{"compound": "Al6P5N", "space_group": "P31m", "method": "PBEsol", "me* [m_0]": 0.38}